r2SCAN run on AgPSe (Pnma, No. 62) finished: per-atom electron population of the occupied Ag(4d) states = 9.8, silver 4d band centre (filled states only, Fermi level at zero) = -4.38 eV, per-atom electron population of the occupied P(3p) states = 3.3, per-atom electron population of the occupied Se(4p) states = 4.6, selenium 4p band centre (filled states only, Fermi level at zero) = -3.48 eV
r2SCAN run on magnesium zinc oxide Mg3ZnO4 (R-3m, No. 166) finished: per-atom electron population of the occupied Zn(3d) states = 9.9, band center ε_3d − E_VBM of occupied Zn states = -4.28 eV, per-atom electron population of the occupied O(2p) states = 5.5, band center ε_2p − E_VBM of occupied O states = -2.25 eV